When the initial uptake of tricarbonyl(trimethylenemethane)ruthenium after the inhibitor bis(dimethylamino)dimethylsilane (100 Pa; a layer with a one-molecule gap in each cell wherever it stays) on adsorbate-free Ru(0001) against non-crystalline Si₃N₄ with 4.3 NH₂ and 4.3 NH per square nanometre (10 Pa precursor partial pressure) is calculated with transition-state theory on optB88-vdW//r2SCAN+rVV10 (no better than guessing on published processes) (remark: r2SCAN+rVV10 missed its lab check on sticking probabilities; first steps on ideal surfaces, not a film's selectivity; one patch of a glass that a learned potential made; the limits are for a further step that takes 1 s or no time; the slab has a lower form; this approach missed its lab check on selectivity; uptake on Ru(0001) may be too high), the lower bound on the uptake rate on Ru(0001) relative to that on Si₃N₄ at 150 °C, as log10 is 6.9, the lower bound on the uptake rate on Ru(0001) relative to that on Si₃N₄ at 250 °C, as log10 is 6.4, the lower bound on the uptake rate on Ru(0001) relative to that on Si₃N₄ at 350 °C, as log10 is 6.1, the upper limit of log10 of the uptake rate on Ru(0001) over that on Si₃N₄ at 150 °C is 11.8, the upper limit of log10 of the uptake rate on Ru(0001) over that on Si₃N₄ at 250 °C is 11.8 and the upper limit of log10 of the uptake rate on Ru(0001) over that on Si₃N₄ at 350 °C is 10.5.